ZrTi₉Ge₆ (space group Amm2, orthorhombic) by vdW-DF-cx (remark: doubtful: it includes the strain energy of another functional's geometry) → formation energy -0.79 eV/atom
LiVOF₂ (space group C2/c, monoclinic) by PBE+U → formation energy -2.98 eV/atom
GdPt₂C (space group P6₂22, hexagonal) by PBE+U → formation energy -0.47 eV/atom
Li₇Pb₂ (space group Cmmm, orthorhombic) by PBE → formation energy -0.32 eV/atom
VTiGe₂ (space group Cmmm, orthorhombic) by PBE → formation energy -0.27 eV/atom
Ta₂VC₃ (space group Immm, orthorhombic) by PBE → formation energy -0.56 eV/atom
WMoO₆, two-dimensional crystal by PBE → formation energy -2.00 eV/atom
IrCoSi4 (space group P4/mmm) by PBE → formation energy -0.47 eV/atom
W₂CGe (space group P6₃/mmc, hexagonal) by rSCAN → formation energy 0.16 eV/atom
Mg₂Zn₂S₃Se (space group P3m1, trigonal) by PBE → formation energy -1.05 eV/atom
Pb₂GaNbO₆ (space group P4/mmm, tetragonal) by vdW-DF-cx (remark: doubtful: it includes the strain energy of another functional's geometry) → formation energy -2.03 eV/atom
Ca₂As (space group I4/mmm, tetragonal) by PET-MAD-S 1.6 (machine-learned potential) → formation energy -1.12 eV/atom